Calculated properties

r²SCAN+D3(BJ) predicts that C₂F₄ (P2₁/c) (under 2 GPa pressure) (remark: without LO-TO splitting) has a highest optical phonon frequency at Γ of 1923 cm-1.
DFT-HSE06 gives Sc₃RbCu₂O₆ (C2/m) a median optical transition energy E_med of 8.965 eV.
DFT-HSE06 gives LaGa2Al4 (Cmmm) an electronic density of states near the Fermi level (within about 0.2 eV) of 0.458 states/eV per atom.
PET-MAD-S 1.6 (machine-learned potential) gives NbRh₂Al₃ (P4/mmm) a Voigt–Reuss–Hill shear modulus of 89.49 GPa, an E_VRH of 227.7 GPa, a single-crystal elastic constant C11 of 289.4 GPa, a single-crystal elastic constant C12 of 89.54 GPa, a single-crystal elastic constant C13 of 122.1 GPa and a single-crystal elastic constant C33 of 253.7 GPa.
DFT-PBEsol predicts that LiTe₂S (Cm) has an electronic density of states near the Fermi level (within about 0.2 eV) of 0.324 states/eV per atom, an avg. Fermi velocity vF of 4.090 10⁵ m/s, a free-carrier plasma energy averaged over all directions of 2.510 eV and a directionally averaged resistivity–mean free path product of 36.67 10⁻¹⁶ Ω m².
Experiment gives unstrained HgS (α (cinnabar), P3121) a band gap of 2.03 eV (298 K, direct). DD-r²SCANH predicts that cinnabar (HgS) (P3221) (-1.5% biaxial strain in the (10-10) plane) has a calculated direct band gap of 2.311 eV.
DFT-PBEsol predicts that MgAg₂TiSe₄ (I-4) has a calculated Eg of 1.0 eV.
DFT (LDA) predicts that Ag₂ZnSnS₃Se (Cm) has a volume of 22 Å^3/atom.
TPSS gives Sc₆O (P-31m) an electronic density of states near the Fermi level (within about 0.2 eV) of 1.483 states/eV per atom.
r²SCAN+D3(BJ) gives ZrTi₃Te₈ (R-3m) a volume of 29 Å^3/atom.
DFT-HSE06 predicts that RuCo₄Al₅ (P4/mmm) has a calculated Eg of 0.0 eV.
BLYP predicts that Sr₃In₂SnGe (Imm2) (fixed Sr₃Al₂SnGe cell) has an electronic density of states near the Fermi level (within about 0.2 eV) of 0.289 states/eV per atom.
AM05 predicts that Rb₅AgO₂Te (P4/mmm) has a volume of 34 Å^3/atom.
DFT-HSE06 predicts that K₃RbF₄ (Cmmm) has a calculated direct band gap of 8.009 eV.
DFT-PBEsol predicts that Pt2AgIn (P4/mmm) (remark: without LO-TO splitting) has a highest optical phonon frequency at Γ of 186 cm-1.
DFT-HSE06 predicts that NaCaAt₃ (P6₃/mmc) (under 3 GPa pressure) has a calculated direct band gap of 2.297 eV.